Simulation summary

| crystal | space group | case | method | remark | top zone-centre optical mode [cm-1] |
|---|---|---|---|---|---|
| Ti-Nb-Mo-Ru compound TiNbMoRu | F$\bar{4}$3m | - | GGA-PBEsol | without LO-TO splitting | 267 |
| BaAg$_{2}$Si$_{2}$ (barium silver silicide) | I4/mmm | +2% biaxial strain in the (110) plane | GGA-PBEsol | without LO-TO splitting | 319 |
| MgAcGeBr | R-3m | - | rVV10 | without LO-TO splitting | 257 |
| CsInSe (cesium indium selenide) | C2/m | - | r²SCAN | without LO-TO splitting | 157 |